Within WC, RbNaF₂ (#123) (remark: doubtful: it includes the strain energy of another functional's geometry) is found to have a mixing enthalpy with respect to Fm3̄m NaF and Fm3̄m RbF of 132.2 meV per atom.